Q: What does HSE give for Y2ScIrW2O12 (space group P21, No. 4)?
A: The calculated bandgap energy is 2.30 eV.

Q: What does r²SCAN give for HfFe3Al2 (space group P-3m1)?
A: The calculated bandgap energy is 0.00 eV.

Task: estimate the HSE result for the lead titanium oxide PbTi2O6 (space group C2/m, No. 12).
Answer: calculated bandgap energy 2.37 eV

Q: What does HSE give for TmTaO4 (space group P2/c) (remark: 4f levels left out)?
A: The calculated bandgap energy is 5.72 eV.

Task: estimate the r²SCAN+rVV10 result for KCu2GeSe4 (space group I-42m, No. 121).
Answer: calculated bandgap energy 0.00 eV

Task: estimate the HSE result for Cu4Al4PSe6I (space group F-43m, No. 216).
Answer: calculated bandgap energy 1.74 eV

Task: estimate the r²SCANh result for the silver rhodium selenide AgRhSe2 (space group R3m, No. 160).
Answer: calculated bandgap energy 1.02 eV

Task: estimate the r²SCAN+U result for the sodium chromium vanadium oxide NaCrV4O12 (space group C2/c, No. 15).
Answer: calculated bandgap energy 1.96 eV

Task: estimate the HSE result for Rb6K12Tm5AgV12O48 (space group C2/m, No. 12) (remark: 4f levels left out).
Answer: calculated bandgap energy 1.78 eV

Q: What does r²SCAN+rVV10 give for the bismuth telluride Bi2Te (space group P-3m1, No. 164)?
A: The calculated bandgap energy is 0.00 eV.

Q: What does r²SCAN+U give for Cr2Mo3O12 (space group R-3c)?
A: The calculated bandgap energy is 2.97 eV.

Q: What does HSE give for Cs2SnTeSe2 (space group C2/m, No. 12)?
A: The calculated bandgap energy is 2.51 eV.

Task: estimate the DD-RSH-CAM with spin-orbit coupling result for delta′-SrSiO3.
Answer: calculated bandgap energy 8.76 eV

Task: estimate the r²SCAN result for the lithium bismuth niobium oxide Li2BiNbO6 (space group R3, No. 146).
Answer: calculated bandgap energy 1.99 eV

Q: What does HSE give for ErBO3 (space group R-3c, No. 167) (remark: 4f levels left out)?
A: The calculated bandgap energy is 7.07 eV.

Task: estimate the HSE result for Ag2MgSiSe4 (space group I-42m, No. 121).
Answer: calculated bandgap energy 1.83 eV

Task: estimate the HSE result for Rb6K12Tm5AuV12O48 (space group C2/m, No. 12) (remark: 4f levels left out).
Answer: calculated bandgap energy 2.82 eV

Task: estimate the HSE result for Ba3AlTa2NbO12 (space group C2/m, No. 12).
Answer: calculated bandgap energy 3.93 eV

Task: estimate the r²SCAN result for the rubidium hafnium titanium nitride RbHf3TiN5 (space group R-3m, No. 166).
Answer: calculated bandgap energy 0.00 eV

Q: What does r²SCAN give for the copper nickel selenide CuNi2Se6 (space group P21/c, No. 14)?
A: The calculated bandgap energy is 0.00 eV.

Q: What does HSE give for the barium zirconium tantalum oxide Ba8Zr3Ta4O24 (space group P-3m1, No. 164)?
A: The calculated bandgap energy is 4.59 eV.

Task: estimate the HSE result for the vanadium sulfide VS2 (space group P31m, No. 157).
Answer: calculated bandgap energy 0.59 eV

Q: What does HSE give for LiSrYMg3N4 (space group C2/m, No. 12)?
A: The calculated bandgap energy is 2.78 eV.

Task: estimate the r²SCAN result for MgNb12InSi4C6 (space group P-6).
Answer: calculated bandgap energy 0.00 eV